When a neutral S-site vacancy in BaTeS3 [Pnma] is calculated with DFT (r2SCAN), the change in net spin moment caused by a single vacancy is 0.00 Bohr magnetons.